Sr<sub>2</sub>NCl [R-3m, #166], O<sub>N</sub> center, substitution level 1/7 by TPSS => theoretical widest gap near the Fermi level 1.915 eV, theoretical gap between filled and empty levels 0.000 eV
K<sub>2</sub>NaNb<sub>3</sub>O<sub>9</sub> [P3m1, #156], V<sub>O</sub><sup>0</sup> center (site 3 of 3), periodic cell with 30 atoms by HSE06 hybrid DFT (remark: doubtful: the moment doesn't fit the electron count, so bands are partly filled on this k-mesh) => theoretical widest gap near the Fermi level 2.723 eV, theoretical gap between filled and empty levels 0.000 eV, net spin moment of the cell 1 μB, largest spin moment on one atom 0.358 μB
ordered ScIn<sub>0.5</sub>Ga<sub>0.5</sub>O<sub>3</sub> [Cm, #8], F<sub>O</sub> center (next to 1 Ga), substitution level 1/18 by HSEsol => theoretical widest gap near the Fermi level 3.040 eV, theoretical gap between filled and empty levels 0.581 eV, net spin moment of the cell 1 μB, largest spin moment on one atom 0.179 μB
Na<sub>2</sub>LiGaAs<sub>2</sub> [Cmce, #64] by HSE06@PBE => theoretical widest gap near the Fermi level 1.283 eV, theoretical gap between filled and empty levels 1.283 eV